Calculated properties

Formula, Symmetry, Theory, ΔEf [eV per atom]
Ta4SeS, "P4mm, tetragonal", r2SCAN+D4, -0.61
intermetallic Au2Al2Sn, "P6_3/mmc, hexagonal", r2SCAN, -0.33
lithium barium aluminum germanide (LiBa2AlGe2), "Ibam, orthorhombic", r2SCAN+rVV10, -0.64
Zr2Se2S, "C2/m, monoclinic", r2SCAN, -1.67
Sr2HoSbO6, P21/c, r2SCAN, -2.97
strontium bismuth oxide (Sr4Bi2O), "I4mm, tetragonal", r2SCAN+rVV10, -1.74
gallium aluminum antimonide (GaAlSb2), "P-4m2, tetragonal", r2SCAN+rVV10, -0.21
CuPt-ordered GaInP2, -, r2SCAN, -0.41
copper indium aluminum sulfide (CuInAl4S8), "F-43m, cubic", r2SCAN, -1.09
Pr3In2Sn3, Cmcm, r2SCAN, -0.78
intermetallic Ti6Zn5In, "P4/mmm, tetragonal", r2SCAN, -0.22
SnCd2GeP4, "I-4, tetragonal", HSEsol, -0.14